DFT results

Cu2Ir2W3Mo (space group C222, no. 21) by r²SCAN+SOC → formation energy 0.1 eV atom⁻¹
ThRb2Cl4IBr (space group Cm, no. 8) by PBEsol+SOC (remark: doubtful: it includes the strain energy of another functional's geometry) → formation energy -2.0 eV atom⁻¹